Computed values

We ran HSE06 on r2SCAN geometries on an O atom (bonded to 1 In and 2 Ga; 3.07 Å from the defect) (the lower in coupling of 2 such) at interstitial H (charge -1; as H on metal; nearest metals Ga at 1.5 Å, In at 2.3 Å, Ga at 3.2 Å, In at 3.3 Å and Ga at 3.3 Å) in amorphous In-Ga-O with In:Ga = 1:1 (remark: such values missed their lab check; a learned potential made the glass; usually not the lowest form at this charge) and found that its C_Q (e²qQ/h) of ¹⁷O is 4.94 MHz.

When the SiClCH2CHCH2* → CH2CHCH2* + SiCl* step on the Ni/Si-terminated NiSi(010) slab (bulk axes ordered b < a < c) is calculated with r2SCAN+rVV10//rev-vdW-DF2 (remark: the same calculation in rev-vdW-DF2 missed its lab check), the forward barrier E_a,fwd, referenced to the adsorbed reactant is 1.06 eV.

When w-Zn0.67Mg0.33O with 2.08% Se on the anion sublattice (σ = 0, single SQS configuration, Zn32Mg16O47Se) is calculated with HSE06 on r2SCAN+rVV10 geometries (remark: this method missed its lab check), the theoretical E_g (counting any defect levels) is 2.88 eV.

When Cu(P(CH3)3)(acac) adsorbed on Al-terminated θ-CuAl2(001) precovered with 10.9 Al per nm² (1.83 nm² cell, acac: acetylacetonate) is calculated with r2SCAN+rVV10//rev-vdW-DF2 (remark: the same calculation in rev-vdW-DF2 missed its lab check on clean surfaces; the surface itself rearranges; an adsorbed state may be short-lived; it may split as it lands), the E_ad (negative = bound) is -3.39 eV.

We ran CCSD(T)//ωB97X-D3(BJ) on gas-phase CO⁺ formation via e⁻ + Ni(CO)3(OH2) → Ni(CO)2(OH2) + CO⁺ + 2e⁻ (remark: not checked against measurements; some of this molecule's thresholds have a large triples correction) and found that its thermodynamic threshold (T = 0 K) is 15.13 eV.

We ran DFT-r2SCAN on an O atom (bonded to 1 Ga and 2 Zn; 1.63 Å from the defect) at interstitial H (charge +1; as a hydroxyl; nearest metals Ga at 2.3 Å, Zn at 2.4 Å, Zn at 2.5 Å, Zn at 2.7 Å and Ga at 2.9 Å) in a-In–Ga–Zn–O with cation ratio In:Ga:Zn = 1:3:2 (remark: such values missed their lab check; a learned potential made the glass; includes a lasting rearrangement of the glass) and found that its C_Q (e²qQ/h) of ¹⁷O is 3.99 MHz and its electric field gradient asymmetry parameter is 0.85.

When interstitial-type O defect near the boundary of non-crystalline La2O3 on non-crystalline SiO2 (a-La2O3, 2.7 Å from interface 1, neighbours 2 La + 1 O at q = 0, 3 La + 1 Si at q = -2) is calculated with DFT-HSE06 (remark: one site in one model; includes a wider rearrangement of the stack; the defect moves or rebonds away from this site; not converged with the cell's size; this method missed its lab check), the thermodynamic transition level ε(0/-2) relative to the valence band maximum of amorphous La2O3 is 1.57 eV, the energy from the 0/-2 transition level up to the amorphous La2O3 CBM is 3.16 eV, the thermodynamic transition level ε(0/-2) relative to the valence band maximum of amorphous SiO2 is 3.66 eV and the energy from the 0/-2 transition level up to the amorphous SiO2 CBM is 3.81 eV.

When [Co(C3H4N2)2(H2O)4]³⁺(aq) (octahedral, singlet, ligand bound by 2 ring N, protonated at ring N ×2; ligand, in any protonation state: imidazole) is calculated with ωB97M-V/SMD//B3LYP-D4 with 12 explicit outer waters, the total outer-water charge (IAO) is 0.66 e.

We ran DFT-HSE06 on a C-on-B substitution neighboring a vacant B site in BN (space group F-43m, #216) (charge +1, spin 3/2, about Cs symmetry, nucleus: B with 4 N at 1.52 to 1.59 Å, 4.08 Å from the atom with the most spin, mean of 2 alike) (remark: the sign means little, as η is near 1) and found that its ¹¹B quadrupolar coupling constant C_Q is -0.51 MHz and its asymmetry parameter η is 0.97.

When Ta substituted for one Ti atom 0.2 Å below the TiN(100) surface is calculated with RPBE on rescaled rev-vdW-DF2 geometries (remark: the same calculation in rev-vdW-DF2 missed its lab check on pure metals; reference state: run without spin, though it may be magnetic), the E_segr from a like site at 4.2 Å depth to this site (negative if exothermic) is -0.26 eV.

When Zn2SnO4 (P4122) with Sb on 12.5% of the Zn sites (3.1×10²¹ cm⁻³) (periodic array of neutral dopants, site beside 4 O, at the undoped r2SCAN lattice, site symmetry 2, no spin-orbit coupling) is calculated with DFT-r2SCAN (remark: not checked against measurements; its carriers are neither clearly free nor bound), the shift caused by doping in the lowest of the levels split from the top of the valence band is -0.236 eV, the spectral weight of the lowest sublevel of the split valence band edge is 24 %, the E_v(doped) − E_v(undoped) for the second-lowest sublevel of the split edge is -0.177 eV, the spectral weight (SW) of the second lowest of the levels split from the top of the valence band is 7 %, the doping shift of the third-lowest level of the split valence-band edge is -0.013 eV and the percentage spectral weight of the third-lowest split VBM level is 11 %.

We ran r2SCAN + harmonic transition-state theory on Si dangling bond back-bonded to two Si and one O near the HfSiO4/Si(001) interface (0.6 Å into the Si from interface 2, the lower (001) face of Si against HfSiO4, total charge 0, reaction: Si• + H2S → Si-SH + H) (remark: one path at one site in one model; the bonds that change differ from those named; the released atom ends up bonded, not free; only H's modes are counted; no tunnelling; not checked against measurements) and found that its KIE (k_H/k_D) of the reverse reaction at 125 °C is 2.3 and its KIE (k_H/k_D) of the reverse reaction at 400 °C is 1.8.